* AgAsBaTe₃(110) (P2₁/m, monoclinic), 7.8 Å thick film: rev-vdW-DF2 ionization energy 4.29 eV